Computed values

With r²SCAN+rVV10, we obtain for the (021) facet of Fe7Ge (C2/m) a surface energy per unit area of 2.7 J/m^2. With r²SCAN, we obtain for HfO (P-62m) a mass density of 12.98 g/cm^3, a crystal binding energy relative to isolated atoms of 7.39 eV per atom and a total DOS at the Fermi energy of 0.009 per eV per atom.